First-principles data

An H atom (neighbours Zn at 1.71 Å (which has 4 O), In at 1.86 Å (5 O); nearest O at 2.43 and 2.66 Å) at interstitial H (charge -1; as H on metal; nearest metals Zn at 1.7 Å, In at 1.9 Å, Zn at 2.6 Å, Zn at 3.4 Å and Ga at 3.4 Å) in InGaZnO$_{4}$ (amorphous) was studied in LAK on r²SCAN geometries (remark: such values missed their lab check, which had only other elements; a learned potential made the glass; usually not the lowest form at this charge), where its quadrupole coupling C_Q of ²H equals 0.081 MHz and its field-gradient asymmetry η equals 0.07.
Within HSE06 on r²SCAN geometries, an H atom (neighbours Zn at 1.63 Å (which has 3 O), Zn at 1.98 Å (4 O); nearest O at 2.72 and 2.72 Å) at interstitial H (charge -1; as H on metal; nearest metals Zn at 1.6 Å, Zn at 2.0 Å, Zn at 2.5 Å, Zn at 2.7 Å and Zn at 3.1 Å) in amorphous mixed oxide of indium, gallium and zinc in the atomic proportions 1:1:4 (remark: such values missed their lab check, which had only other elements; a learned potential made the glass; usually not the lowest form at this charge) is found to have a quadrupole coupling C_Q of ²H of 0.055 MHz and a field-gradient asymmetry η of 0.31.
An H atom (neighbours In at 1.73 Å (which has 4 O), Zn at 2.00 Å (4 O); nearest O at 2.34 and 2.64 Å) at an O vacancy holding two H (charge 0; as two H on metals; the missing O was bonded to 3 In and 1 Zn; nearest metals In at 2.1 Å, Zn at 2.3 Å, In at 2.5 Å, In at 2.6 Å and Zn at 3.4 Å) in amorphous In-Ga-Zn oxide (In:Ga:Zn = 1:1:2) was studied in HSE06 on r²SCAN geometries (remark: such values missed their lab check, which had only other elements; a learned potential made the glass; includes a lasting rearrangement of the glass), where its quadrupole coupling C_Q of ²H equals 0.056 MHz and its field-gradient asymmetry η equals 0.30.
Within r2SCAN, an H atom (of a hydroxyl; nearest O at 0.970 and 2.29 Å; its O has Zn at 2.00 Å (which has 4 O), Zn at 2.06 Å (4 O), Zn at 2.08 Å (4 O)) at interstitial H (charge -1; as a hydroxyl; nearest metals Zn at 2.4 Å, Ga at 2.5 Å, Zn at 2.5 Å, Zn at 2.5 Å and Ga at 3.0 Å) in amorphous Ga-Zn oxide (Ga:Zn = 1:2) (remark: such values missed their lab check, which had only other elements; a learned potential made the glass; metals trap two of the electrons, and in HSE06 such forms are almost never as stable as charge +1) is found to have a quadrupole coupling C_Q of ²H of 0.287 MHz and a field-gradient asymmetry η of 0.04.
An H atom (neighbours In at 1.86 Å (which has 5 O), In at 2.21 Å (4 O); nearest O at 2.59 and 2.79 Å) at an O vacancy holding one H (charge +1; as H on metal; the missing O was bonded to 4 In; nearest metals In at 2.1 Å, In at 2.2 Å, In at 2.8 Å, Zn at 3.2 Å and In at 3.2 Å) in amorphous In-Zn oxide (In:Zn = 1:1) was studied in LAK on r²SCAN geometries (remark: such values missed their lab check, which had only other elements; a learned potential made the glass; includes a lasting rearrangement of the glass), where its quadrupole coupling C_Q of ²H equals 0.036 MHz and its field-gradient asymmetry η equals 0.50.
Within HSE06 on r²SCAN geometries, an H atom (neighbours In at 1.94 Å (which has 4 O), In at 2.06 Å (5 O); nearest O at 2.78 and 2.83 Å) at an O vacancy holding two H (charge 0; as two H on metals; the missing O was bonded to 2 In and 1 Zn; nearest metals In at 2.1 Å, In at 2.1 Å, Zn at 2.2 Å, In at 3.2 Å and Zn at 3.2 Å) in amorphous mixed oxide of indium, gallium and zinc in the atomic proportions 5:1:3 (remark: such values missed their lab check, which had only other elements; a learned potential made the glass) is found to have a quadrupole coupling C_Q of ²H of 0.045 MHz and a field-gradient asymmetry η of 0.33.
An H atom (neighbours Zn at 1.72 Å (which has 3 O), Zn at 1.83 Å (4 O); nearest O at 2.46 and 2.48 Å) at interstitial H (charge -1; as H on metal; nearest metals Zn at 1.7 Å, Zn at 1.8 Å, Zn at 2.5 Å, Zn at 2.6 Å and Zn at 3.0 Å) in a-In-Zn-O (cation ratio In:Zn = 1:3) was studied in HSE06 on r²SCAN geometries (remark: such values missed their lab check, which had only other elements; a learned potential made the glass; usually not the lowest form at this charge; includes a lasting rearrangement of the glass; the sign means little, as η is near 1), where its quadrupole coupling C_Q of ²H equals -0.027 MHz and its field-gradient asymmetry η equals 0.90.
An H atom (of a hydroxyl; nearest O at 0.991 and 1.67 Å; its O has In at 2.08 Å (which has 5 O), In at 2.13 Å (6 O)) at interstitial H (charge -1; as a hydroxyl; nearest metals Ga at 2.4 Å, In at 2.6 Å, In at 2.6 Å, In at 2.6 Å and In at 2.9 Å) in amorphous mixed oxide of indium, gallium and zinc in the atomic proportions 2:2:1 was studied in r2SCAN (remark: such values missed their lab check, which had only other elements; a learned potential made the glass; it may ionize in a larger cell; metals trap two of the electrons, and in HSE06 such forms are almost never as stable as charge +1), where its quadrupole coupling C_Q of ²H equals 0.207 MHz and its field-gradient asymmetry η equals 0.06.
Within LAK on r²SCAN geometries, an H atom (of a hydroxyl; nearest O at 0.976 and 1.74 Å; its O has Zn at 1.94 Å (which has 4 O), In at 2.33 Å (4 O), In at 2.47 Å (7 O)) at interstitial H (charge -1; as a hydroxyl; nearest metals Zn at 2.4 Å, Zn at 2.5 Å, In at 2.6 Å, In at 2.6 Å and In at 2.8 Å) in a-In-Zn-O (cation ratio In:Zn = 1:2) (remark: such values missed their lab check, which had only other elements; a learned potential made the glass; it may ionize in a larger cell; metals trap two of the electrons, and in HSE06 such forms are almost never as stable as charge +1; includes a lasting rearrangement of the glass) is found to have a quadrupole coupling C_Q of ²H of 0.245 MHz and a field-gradient asymmetry η of 0.07.
Within HSE06 on r²SCAN geometries, an H atom (neighbours Ga at 1.64 Å (which has 3 O), Zn at 1.86 Å (4 O); nearest O at 2.81 and 2.87 Å) at an O vacancy holding one H (charge +1; as H on metal; the missing O was bonded to 1 In, 1 Ga and 1 Zn; nearest metals Ga at 1.7 Å, Zn at 1.9 Å, In at 2.9 Å, Zn at 3.5 Å and Ga at 3.5 Å) in amorphous mixed oxide of indium, gallium and zinc in the atomic proportions 1:2:1 (remark: such values missed their lab check, which had only other elements; a learned potential made the glass; includes a lasting rearrangement of the glass) is found to have a quadrupole coupling C_Q of ²H of 0.085 MHz and a field-gradient asymmetry η of 0.04.
An H atom (of a hydroxyl; nearest O at 0.972 and 2.28 Å; its O has Ga at 1.87 Å (which has 4 O), Ga at 2.06 Å (5 O)) at interstitial H (charge +1; as a hydroxyl; nearest metals Ga at 2.4 Å, Ga at 2.4 Å, Ga at 2.9 Å, Ga at 3.1 Å and Ga at 3.7 Å) in amorphous Ga-Zn oxide (Ga:Zn = 1:1) was studied in HSE06 on r²SCAN geometries (remark: such values missed their lab check, which had only other elements; a learned potential made the glass), where its quadrupole coupling C_Q of ²H equals 0.279 MHz and its field-gradient asymmetry η equals 0.10.
Within LAK on r²SCAN geometries, an H atom (neighbours In at 1.77 Å (which has 4 O), In at 2.05 Å (5 O); nearest O at 2.62 and 2.76 Å) at interstitial H (charge -1; as H on metal; nearest metals In at 1.8 Å, In at 2.0 Å, Ga at 3.3 Å, Ga at 3.4 Å and Ga at 3.5 Å) in a-In-Ga-O (cation ratio In:Ga = 3:1) (remark: such values missed their lab check, which had only other elements; a learned potential made the glass; usually not the lowest form at this charge; includes a lasting rearrangement of the glass) is found to have a quadrupole coupling C_Q of ²H of 0.058 MHz and a field-gradient asymmetry η of 0.44.
Within LAK on r²SCAN geometries, an H atom (of a hydroxyl; nearest O at 0.977 and 1.93 Å; its O has Zn at 1.99 Å (which has 4 O), Zn at 2.00 Å (4 O), Zn at 2.08 Å (4 O)) at interstitial H (charge +1; as a hydroxyl; nearest metals Zn at 2.5 Å, Zn at 2.5 Å, Zn at 2.5 Å, Zn at 2.6 Å and Zn at 2.7 Å) in a-In-Zn-O (cation ratio In:Zn = 1:5) (remark: such values missed their lab check, which had only other elements; a learned potential made the glass) is found to have a quadrupole coupling C_Q of ²H of 0.256 MHz and a field-gradient asymmetry η of 0.03.
Within HSE06 on r²SCAN geometries, an H atom (of a hydroxyl; nearest O at 0.991 and 1.71 Å; its O has Ga at 2.01 Å (which has 5 O), Ga at 2.11 Å (6 O), In at 2.25 Å (5 O)) at an O vacancy holding two H (charge +2; as one H on metal and a hydroxyl; the missing O was bonded to 3 Ga; nearest metals Ga at 1.8 Å, Ga at 2.4 Å, Ga at 2.8 Å, Ga at 2.9 Å and Ga at 3.1 Å) in amorphous In-Ga-Zn oxide (In:Ga:Zn = 1:4:1) (remark: such values missed their lab check, which had only other elements; a learned potential made the glass) is found to have a quadrupole coupling C_Q of ²H of 0.215 MHz and a field-gradient asymmetry η of 0.05.
An H atom (neighbours Ga at 1.66 Å (which has 4 O), In at 1.96 Å (5 O); nearest O at 2.58 and 2.58 Å) at an O vacancy holding one H (charge +1; as H on metal; the missing O was bonded to 3 In and 1 Ga; nearest metals Ga at 1.9 Å, In at 2.2 Å, In at 2.5 Å, In at 2.8 Å and In at 3.2 Å) in a-In-Ga-O (cation ratio In:Ga = 1:1) was studied in LAK on r²SCAN geometries (remark: such values missed their lab check, which had only other elements; a learned potential made the glass), where its quadrupole coupling C_Q of ²H equals 0.063 MHz and its field-gradient asymmetry η equals 0.45.
An H atom (neighbours Zn at 1.56 Å (which has 3 O); nearest O at 2.75 and 2.85 Å) at interstitial H (charge -1; as H on metal; nearest metals Zn at 1.6 Å, Zn at 2.7 Å, Zn at 2.8 Å, Zn at 3.0 Å and Zn at 3.2 Å) in a-Ga-Zn-O (cation ratio Ga:Zn = 1:5) was studied in r2SCAN (remark: such values missed their lab check, which had only other elements; a learned potential made the glass; usually not the lowest form at this charge; includes a lasting rearrangement of the glass), where its quadrupole coupling C_Q of ²H equals 0.066 MHz and its field-gradient asymmetry η equals 0.03.